DFT results

We ran HSE06 on Mo substituting for Sc (Mo_Sc) in scandium zirconium sulfide ScZrS in P4/nmm, tetragonal (1 in 8) and found that its substitution energy is 2.96 eV.

When a neutral missing Cs atom (V_Cs) in cesium mercury selenide Cs2Hg3Se4 in C2/m, monoclinic (36-atom cell) is calculated with PBEsol, the average outward relaxation of the first-neighbor shell around the defect is -0.179 Å and the maximum change in position of a host atom is 1.001 Å.

We ran MACE-MPA-0 (machine-learned potential) on the magnesium palladium oxide MgPdO3 in R-3, rhombohedral and found that its G_Hill is 60.61 GPa, its Young's modulus (Voigt–Reuss–Hill average) is 159.7 GPa, its c11 is 240.9 GPa, its c12 is 112.3 GPa, its c13 is 104.3 GPa and its c33 is 197.5 GPa.

When the strontium copper oxide SrCuO2 in Cmmm, orthorhombic is calculated with HSE12s+SOC, the volume is 13.0 Å^3/atom.

When the (1 1 0) facet of potassium nickel oxide K2NiO2 in I4/mmm, tetragonal (5.5 Å film) is calculated with r2SCAN, the surface energy per unit area is 0.24 J/m^2.

When FePd4 in I4/m is calculated with r²SCAN+rVV10, the volume is 14.3 Å^3/atom.

When the zirconium tungsten vanadium carbide Zr2WVC4 in R3m, rhombohedral is calculated with PBEsol, the electronic density of states near the Fermi level (within about 0.2 eV) is 0.399 states/eV per atom, the G_Hill is 178.8 GPa, the Young's modulus (Voigt–Reuss–Hill average) is 444.1 GPa, the c11 is 505.5 GPa, the c12 is 140.2 GPa and the c13 is 203.5 GPa.

When the (1 0 0) CrB-type NbB surface (9.8 Å film) is calculated with LDA, the electronic density of states near the Fermi level (within about 0.2 eV) is 0.522 states/eV per atom.

When Sr2Pt3Al4Ge in P-4m2 is calculated with r²SCAN+SOC, the electronic density of states near the Fermi level (within about 0.4 eV) is 0.452 states/eV per atom.

We ran r2SCAN on a neutral missing Bi atom (V_Bi) in Pd-Ni-In-Bi compound PdNiIn2Bi in P3m1, trigonal (30-atom cell) and found that its average outward relaxation of the first-neighbor shell around the defect is -0.139 Å and its maximum change in position of a host atom is 0.390 Å.

We ran LDA on the (10-10) surface of Mg3Y3Zn2Al in P-62m (19.7 Å film) and found that its work function is 3.34 eV.

We ran LDA on a zinc-on-boron substitution in AgBGeO4 in No. 82 (1/4 substitution) (remark: doubtful) and found that its net magnetic moment of the simulation cell (spin only) is 0.088 Bohr magnetons and its largest on-site spin moment is 0.011 Bohr magnetons.